First-principles data

cubic Li<sub>3</sub>Au [No. 225] by r²SCAN → crystallographic density D<sub>x</sub> 5.91 g/cm3, E<sub>hull</sub> (compound itself excluded from the hull) -7 meV per atom, cohesive energy of the solid 2.43 eV/atom, DOS at the Fermi level 0.30 per eV per atom